Calculated properties

* Fe3GaCd2 (P4/mmm): MACE-MPA-0 (machine-learned potential) lowest zone-center optical phonon frequency (negative if imaginary) 70.28 cm^-1